First-principles data

1. B7N5P2 (I-4m2): PET-MAD-S 1.6 (machine-learned potential) bulk modulus 266 GPa